Computed values

B1WC predicts that orthorhombic SSeSi [Ima2, orthorhombic] ((010) plane strained biaxially by +2%) has a theoretical smallest direct gap of 3.839 eV.
QSGW gives trigonal Ge₂Si [P3m1, trigonal] a theoretical smallest direct gap of 1.591 eV.
r2SCAN+rVV10 predicts that LaYO3 [P63/mmc] has a theoretical smallest direct gap of 4.011 eV.
LDA+U gives rhombohedral Ni₃O₆Pt [R3, rhombohedral] ((0001) plane strained biaxially by +2%) a theoretical smallest direct gap of 0.463 eV.